Calculated properties

[Mn(H3SiO4)(H2O)5]⁺ in aqueous solution, octahedral, sextet, ligand bound by 1 O, protonated at O ×3; ligand, in any protonation state: silicate / B3LYP-D4/C-PCM with no outer waters / bond length from Mn to the ligand's O 2.051 Å / shortest bond length from Mn to water 2.245 Å / longest bond length from Mn to water 2.272 Å
aqueous [Mn(HO2)(H2O)5]²⁺, octahedral, quintet, ligand bound by 1 O, protonated at O; ligand, in any protonation state: peroxide / B3LYP-D4/C-PCM with no outer waters (remark: spin-contaminated) / bond length from Mn to the ligand's O 1.846 Å / shortest bond length from Mn to water 2.042 Å / longest bond length from Mn to water 2.146 Å